{"formula": "lithium titanium vanadium oxide (Li3TiV3O8)", "sg": "C2/m, #12", "xc": "HSE", "sizes of the largest moments within atomic spheres (V) [μB]": 1.51}